r2SCAN meta-GGA gives tetragonal LaMg$_{2}$Si$_{2}$ [P4/mmm, #123] a phonon-limited resistivity at room temperature along the most conductive direction (r2SCAN) of 17.42 μΩ·cm, a resistivity anisotropy ρ$_{max}$/ρ$_{min}$ (r2SCAN) of 2.05, a r2SCAN electron-phonon resistivity at 77 K in the Ziman approximation of 2.69 μΩ·cm, a phonon-limited TCR at room temperature of 0.378 % per K, a Drude momentum relaxation time at room temperature calculated with r²SCAN of 15.6 fs and a ħω_p (r²SCAN) of 3.86 eV.

r2SCAN meta-GGA gives monoclinic CaRh$_{2}$O$_{4}$ [P2/m, #10] a net magnetic moment μ of 0.00 μB/atom.

r²SCAN+rVV10 predicts that orthorhombic K$_{5}$NaO$_{2}$Cl$_{2}$ [Amm2, #38] has a crystallographic density D$_{x}$ of 2.18 g/cc, a signed distance to the hull of all other phases (positive above) of 36 meV/atom and an energy of cohesion of 3.04 eV/atom.

HSE06 hybrid DFT predicts that monoclinic K$_{2}$Li$_{2}$SiSe$_{4}$ [P2/c, #13] has a calculated minimum direct band gap of 3.73 eV.

Boltzmann equation in PET-MAD (on a structure that the potential relaxed and DFT didn't) predicts that hexagonal Na$_{2}$InO$_{2}$F [P6$_{3}$/mmc, #194] (temperature: 300) has an orientationally averaged κ$_{ph}$ at room temperature from the BTE with MLIP force constants of 6.60 W m-1 K-1, a maximum directional lattice thermal conductivity κ$_{lat}$ at room temperature (BTE with MLIP force constants) of 8.60 W m-1 K-1, a phonon thermal conductivity κ$_{ph}$ in the direction where it is lowest, from the Boltzmann equation with an ML potential at room temperature of 2.80 W m-1 K-1, a ratio of largest to smallest principal lattice thermal conductivity at room temperature from the phonon Boltzmann equation with a machine-learnt potential of 3.07, a Tr(κ$_{L}$)/3 of the isotope-pure crystal at room temperature from the phonon Boltzmann equation with an ML interatomic potential of 6.70 W m-1 K-1 and a mode-averaged relative phonon linewidth ⟨Γ/ω⟩ (MLFF + BTE, 300 K) of 2.9 %.

r2SCAN meta-GGA gives orthorhombic lutetium fluoride [Pnma, #62] a net magnetic moment μ of 0.00 μB/atom.

r2SCAN meta-GGA predicts that tetragonal potassium fluoroborate [I$\bar{4}$2m, #121] has a bulk modulus of 20 GPa.

HSE06 hybrid DFT predicts that orthorhombic MgThS$_{3}$ [Cmcm, #63] has a calculated minimum direct band gap of 2.30 eV and a crystallographic density D$_{x}$ of 5.52 g/cc.